When tetragonal RuCoAl2 intermetallic (space group P4/mmm) (fixed FeCoAl2 cell) is calculated with WC, the total magnetic moment per atom is 0.00 μ_B/atom.

When tetragonal Fe2AgAl3 intermetallic (space group P4/mmm) is calculated with MACE-MPA-0 (machine-learned potential), the G_VRH is 62.51 GPa, the aggregate Young's modulus Y (VRH) is 162.2 GPa, the elastic stiffness c11 is 207.8 GPa, the elastic stiffness c12 is 98.57 GPa, the elastic stiffness c13 is 112.3 GPa and the elastic stiffness c33 is 151.2 GPa.

We ran r2SCAN+D3(BJ)-ATM on cubic K3AsS4 (space group I-43m) and found that its ΔHf is -1.10 eV/atom.

When rhombohedral Ga2Al3NSb4 (space group R3m) is calculated with SevenNet-l3i5 (machine-learned potential) (remark: without LO-TO splitting), the highest Γ-point phonon frequency is 564 cm⁻¹.